Task: estimate the r2SCAN+rVV10 result for the neutral sodium vacancy (VNa) (site 1 of 2) in B1 Na3 S3 [C2/c, No. 15] (28-atom supercell, referenced to the pure elements).
Answer: formation energy E_f 3.26 eV

Q: What does r2SCAN give for a neutral Y vacancy (next to 12 Fe, 3 Nb and 1 Y) in Y3NbFe8 [Cm] (36-atom cell, from the pure elements)?
A: The formation energy E_f is 3.20 eV.

Task: estimate the HSE06 result for a neutral scandium-on-magnesium antisite (ScMg) in Mg1 Pt1 Sc1 [Pnma, No. 62] (24-atom supercell, referenced to the pure elements) (remark: doubtful: it includes the strain energy of another functional's geometry).
Answer: formation energy E_f -0.16 eV

Q: What does PBEsol give for the neutral hydrogen interstitial (Hᵢ) in Ga1 In2 O6 Sc1 [Cm, No. 8] (30-atom supercell, referenced to the pure elements)?
A: The formation energy E_f is 0.30 eV.

Q: What does PBEsol give for the neutral antimony vacancy (VSb) (site 3 of 3) in As4 Ga7 Sb3 [Cm, No. 8] (28-atom supercell, referenced to the pure elements)?
A: The formation energy E_f is 2.65 eV.

Q: What does PET-MAD-S 1.6 (machine-learned potential) give for a neutral Pd vacancy in Ca2Pd2Cu [Immm] (30-atom cell, from the pure elements)?
A: The formation energy E_f is 1.97 eV.

Task: estimate the optB88-vdW result for the neutral indium self-interstitial (Inᵢ) in Al5 As5 In1 P1 [P1, No. 1] (36-atom supercell, referenced to the pure elements) (remark: doubtful: it includes the strain energy of another functional's geometry).
Answer: formation energy E_f 4.51 eV

Q: What does PBEsol give for the neutral titanium vacancy (VTi) in Ir1 Si1 Ti1 [Pnma, No. 62] (24-atom supercell, referenced to the pure elements)?
A: The formation energy E_f is 3.51 eV.

Task: estimate the PBEsol result for a neutral cesium-on-rubidium antisite (CsRb) in Cd2 Cs1 P2 Rb1 [P3̄m1, No. 164] (24-atom supercell, referenced to the pure elements).
Answer: formation energy E_f 0.03 eV

Task: estimate the HSE06 result for the neutral niobium vacancy (VNb) (site 3 of 3) in Nb5 Ta2 [I4/mmm, No. 139] (Nb-rich case, periodic cell with 35 atoms) (remark: doubtful: it includes the strain energy of another functional's geometry).
Answer: formation energy E_f 3.04 eV

Q: What does r2SCAN give for the neutral molybdenum vacancy (VMo) (14-fold site) in Mo3 Ta2 [I4/mmm, No. 139] (Mo-rich case, periodic cell with 25 atoms)?
A: The formation energy E_f is 4.15 eV.

Task: estimate the r2SCAN+rVV10 result for the neutral oxygen interstitial (Oᵢ) in Co2 Rh9 Zn1 [P4/mmm, No. 123] (48-atom supercell, referenced to the pure elements) (remark: doubtful: it includes the strain energy of another functional's geometry).
Answer: formation energy E_f 0.37 eV

Task: estimate the HSE06 result for the neutral strontium self-interstitial (Srᵢ) in Bi1 Lu1 O6 Sr2 [C2/m, No. 12] (30-atom supercell, referenced to the pure elements) (remark: doubtful: it includes the strain energy of another functional's geometry).
Answer: formation energy E_f 1.56 eV

Q: What does vdW-DF-cx give for the neutral zinc vacancy (VZn) (site 2 of 4) in S1 Se6 Zn7 [Imm2, No. 44] (28-atom supercell, referenced to the pure elements) (remark: doubtful: it includes the strain energy of another functional's geometry)?
A: The formation energy E_f is 3.28 eV.

Q: What does PET-OMat-S (machine-learned potential) give for a neutral iron-on-cobalt antisite (FeCo) in Co2 Fe3 Rh1 [P4/mmm, No. 123] (24-atom supercell, referenced to the pure elements)?
A: The formation energy E_f is -0.03 eV.

Q: What does MACE-MPA-0 (machine-learned potential) give for the neutral gallium vacancy (VGa) (site 1 of 2) in Ga2 Se6 Zn3 [R3, No. 146] (44-atom supercell, referenced to the pure elements)?
A: The formation energy E_f is 3.55 eV.

Q: What does r2SCAN give for a neutral Cs vacancy in Cs4CaF5 [I4/m] (30-atom cell, from the pure elements)?
A: The formation energy E_f is 0.39 eV.

Task: estimate the HSE06 result for a neutral platinum-on-aluminum antisite (PtAl) (site 2 of 2) in Al3 Nb1 Pt12 [P4/mmm, No. 123] (32-atom supercell, referenced to the pure elements) (remark: doubtful: it includes the strain energy of another functional's geometry).
Answer: formation energy E_f 3.48 eV

Task: estimate the r2SCAN+rVV10 result for a neutral Al vacancy (next to 3 As and 1 Sb) in InAl3As3Sb [P1] (32-atom cell, from the pure elements).
Answer: formation energy E_f 3.99 eV

Task: estimate the PBEsol result for the neutral nickel vacancy (VNi) (next to 6 Cu, 2 Ga and 4 Ni) in Cu2 Ga1 Ni3 [Cmmm, No. 65] (36-atom supercell, referenced to the pure elements).
Answer: formation energy E_f 1.35 eV

Task: estimate the PBEsol result for the neutral lanthanum vacancy (VLa) (site 1 of 2) in Cu4 La3 Zn7 [C2/m, No. 12] (28-atom supercell, referenced to the pure elements) (remark: doubtful: it relaxed to a cell whose proportions differ from the given one's by over 8%).
Answer: formation energy E_f 2.89 eV

Q: What does MACE-MPA-0 (machine-learned potential) give for a neutral Se vacancy (site 4 of 4) in Pt4SSe4Te3 [Cm] (24-atom cell, from the pure elements) (remark: doubtful: it includes the strain energy of another functional's geometry)?
A: The formation energy E_f is 1.55 eV.

Q: What does PET-OMAD-S (machine-learned potential) give for a neutral tin-on-hafnium antisite (SnHf) (14-fold site) in Hf5 Sn4 [P6₃/mcm, No. 193] (Hf-rich case, periodic cell with 36 atoms)?
A: The formation energy E_f is 2.72 eV.

Task: estimate the r2SCAN result for a neutral Si-on-Co antisite in Hf2ZrCo4Si4 [Immm] (33-atom cell, from the pure elements).
Answer: formation energy E_f 0.38 eV

Q: What does PBEsol give for the neutral ruthenium vacancy (VRu) (next to 3 Pt and 9 Ru) in Pt1 Ru5 [P6̄2m, No. 189] (Ru-rich case, periodic cell with 36 atoms)?
A: The formation energy E_f is 2.61 eV.

Q: What does MS0 give for the neutral phosphorus self-interstitial (Pᵢ) in Al1 As4 Ga5 P2 [P3m1, No. 156] (36-atom supercell, referenced to the pure elements) (remark: doubtful: it includes the strain energy of another functional's geometry)?
A: The formation energy E_f is 3.02 eV.

Q: What does SOGGA give for the neutral vanadium vacancy (Vac_V) in Al5 Mn2 V1 [I4/mmm, No. 139] (32-atom supercell, referenced to the pure elements) (remark: doubtful: it includes the strain energy of another functional's geometry)?
A: The formation energy E_f is 1.24 eV.

Task: estimate the PBEsol+D3 result for the neutral phosphorus vacancy (VP) (site 2 of 7) in B3 Ga4 P7 [Cm, No. 8] (42-atom supercell, referenced to the pure elements) (remark: doubtful: it includes the strain energy of another functional's geometry).
Answer: formation energy E_f 3.16 eV

Task: estimate the r2SCAN result for the neutral boron interstitial (Bᵢ) in Co2 Ga4 Mn1 [P4/mmm, No. 123] (28-atom supercell, referenced to the pure elements).
Answer: formation energy E_f 1.92 eV

Task: estimate the PBEsol result for a neutral tungsten-on-platinum antisite (WPt) in Co1 Pt1 W2 [I4/mmm, No. 139] (36-atom supercell, referenced to the pure elements).
Answer: formation energy E_f 1.40 eV

Q: What does r2SCAN+SOC give for the neutral carbon vacancy (VC) (next to 6 W) in C1 Ta1 W1 [P3̄m1, No. 164] (48-atom supercell, referenced to the pure elements) (remark: doubtful: it includes the strain energy of another functional's geometry)?
A: The formation energy E_f is 0.28 eV.

Task: estimate the r2SCAN+D3(BJ)-ATM result for the neutral barium vacancy (VBa) in Ba1 Ca3 Se4 [P4/mmm, No. 123] (32-atom supercell, referenced to the pure elements) (remark: doubtful: it includes the strain energy of another functional's geometry).
Answer: formation energy E_f 7.29 eV